## reactant complex of the gas-phase abstraction Pt(CH3)2(cod) + H → Pt(CH2)(CH3)(cod) + H2, doublet; cod: 1,5-cyclooctadiene
ωB97M-V//ωB97X-D3(BJ) results
remark: not checked against measurements
ΔH(298 K) relative to separated reactants: -92.6 kJ/mol

## adsorbed SiBrCH3 on Si-terminated C54-TiSi2(111)
rev-vdW-DF2 results
net QTAIM charge on the adsorbate: -0.16 e
ΔΦ upon adsorption (1 adsorbate per 1.36 nm²): 0.00 eV
top harmonic vibrational frequency of the adsorbed species: 3028 cm⁻¹

## bare TiN(100) vs. a-SiO2, σ(OH) = 4.1 nm⁻², initial uptake of MoCl5 after the inhibitor benzotriazole (100 Pa; a full layer wherever it stays), p_precursor = 10 Pa
transition-state theory on rev-vdW-DF2//r2SCAN+rVV10 (no better than guessing on published processes) results
remark: this method missed its lab check on sticking probabilities; first steps on ideal surfaces, not a film's selectivity; one patch of a glass that a learned potential made; the slab has a lower form; this approach missed its lab check on selectivity; uptake on SiO2 may be too low; uptake on TiN(100) may be too low
log10 of the uptake rate on TiN(100) over that on SiO2 at 250 °C: -39.3
log10 of the uptake rate on TiN(100) over that on SiO2 at 400 °C: -30.8

## B-diniobium pentoxide, Hf substitutional on Nb
r²SCAN results
remark: this charge state isn't settled
Bader charge on Hf for defect charge state q = +1: 2.71 e

## amorphous Si3N4 with 4.3 NH2 and 4.3 NH per nm², chlorotrimethylsilane adsorbed, 1.16 nm² cell, gas at 10 Pa
transition-state theory on rev-vdW-DF2//r2SCAN+rVV10 results
remark: not checked against measurements; one patch of a glass that a learned potential made; the slab has a lower form
base-10 logarithm of the equilibrium fractional coverage of the intact adsorbate at 250 °C, without reactions: -7.8

## C adlayer on the Si-terminated t-WSi2(112) surface, lateral cell area: 1.24 nm²
rev-vdW-DF2 results
remark: the surface itself rearranges
surface work function at 2.4 adsorbates/nm²: 4.67 eV
average net Bader charge on each adsorbate at 2.4 nm^-2: -2.10 e
surface work function at 8.0 adsorbates/nm²: 4.63 eV
average net Bader charge on each adsorbate at 8.0 nm^-2: -2.20 e
surface work function at 8.8 adsorbates/nm²: 4.72 eV
average net Bader charge on each adsorbate at 8.8 nm^-2: -2.20 e

## perovskite SrTiO3 with 2 Na substituting for Sr and 1 O vacancy per 4 formula units, Cm symmetry, lowest in energy of the configurations tested, zero-stress cell, axes apc ≤ bpc ≤ cpc, single domain at constant strain and 0 K
r2SCAN+rVV10 with PBEsol's Born charges and ε∞ results
remark: this method missed its lab check; omits the quantum motion that keeps real SrTiO3 non-polar
directionally averaged static relative permittivity εr: 27.4
static κ along the a axis: 42.7
static permittivity εb: 20.2
static dielectric constant along c: 19.3

## HfF4(100) with a single HfF4 unit added, reaction HfCl* + 3 F* → HfF3Cl(g) at the added Hf atom (originally bonded to 6 F), A = 1.52 nm² per surface cell
HSE06-D3(BJ)//r2SCAN+rVV10 results
remark: not checked against measurements
E_des of the etch product: 1.64 eV

## decomposition COOH* → CO2* + H* over Si-terminated IrSi(011), indexed with b < a < c
RPBE//rev-vdW-DF2 results
remark: not checked against measurements
ΔrE for separately adsorbed species: -0.11 eV

## gaseous RhCp(CO)(SMe2), name: carbonyl(cyclopentadienyl)(dimethyl sulfide)rhodium
binary-encounter-Bethe (BEB) theory on Hartree-Fock orbitals with an ωB97M-V threshold results
remark: not checked against measurements; Hartree-Fock's electronic state may differ from DFT's
Maxwell-averaged electron ionisation rate coefficient ⟨σv⟩ at Te = 2 eV: 1.6e-15 m³/s
Maxwell-averaged electron ionisation rate coefficient ⟨σv⟩ at Te = 3 eV: 8.6e-15 m³/s
Maxwell-averaged electron ionisation rate coefficient ⟨σv⟩ at Te = 5 eV: 4.4e-14 m³/s
Maxwell-averaged electron ionisation rate coefficient ⟨σv⟩ at Te = 10 eV: 2e-13 m³/s

## Ru(0001) at a terrace loading of 4.0 Cl/nm², etch step *RuCl3 + *Cl → RuCl4(g) (the Ru is an adatom, and takes Cl from the terrace), A = 1.01 nm² per surface cell
r2SCAN+rVV10 results
remark: the saddle may be that of another motion
Bader atomic charge of the reacting chlorine atom in the transition-state structure: -0.50 e

## S substituting for Ru at the coincidence interface of RuAl(110) with N-terminated TiN(111), substituting for Ru 0.9 Å from the interface plane, one solute atom per 1.64 nm², matched at 13:21 surface cells, rotated by 11.3°, TiN strained by 1.7% and -1.2%
r²SCAN results
remark: not checked against measurements; an idealized interface, with no sites tried inside the TiN
energy of the segregated solute minus that of the solute on a substitutional site in bulk RuAl: -1.31 eV

## 2H-moly disulfide, vacancy on the Mo sublattice, N↑ − N↓ equivalent to 1 μB at q = -1 and 0 μB at q = -2
r²SCAN results
remark: the spin is unsure; an unsure charge correction
configuration coordinate displacement ΔQ for the -1/-2 transition: 1.08 amu^½ Å
maximum ionic displacement between the -1 and -2 charge states: 0.04 Å

## m-hafnium(IV) oxide, H at an interstitial site adjacent to H at an interstitial site, charge -1, spin 1/2, about Ci symmetry, nucleus: Hf with 7 O at 2.04 to 2.25 Å, 4.39 Å from the atom with the most spin, mean of 2 alike
HSE results
remark: this charge is never the stable one
net spin within the atom's Voronoi cell: 0.007 electrons
d-orbital spin population in the atom's PAW sphere: 0.007 electrons

## gas-phase dissociation WOF4(OMe2) → WOF3(OMe2) + F
PBE0-D3(BJ)//ωB97X-D3(BJ) results
remark: not checked against measurements
BDE(0 K): 5.04 eV

## surface step SiCl* + H* → HCl* + Si* over Si-terminated NiSi2(111)
harmonic transition-state theory on r2SCAN+rVV10//rev-vdW-DF2 results
remark: the same calculation in rev-vdW-DF2 missed its lab check on barriers
log10 of the forward reaction rate per site in s⁻¹ at unit coverages and 200 °C: -2.2
log10 of the forward reaction rate per site in s⁻¹ at unit coverages and 300 °C: 0.5
log10 of the forward reaction rate per site in s⁻¹ at unit coverages and 400 °C: 2.4
log10 of the reverse rate coefficient in s⁻¹ per surface site at 300 °C, for unit coverages of the reacting species: 8.4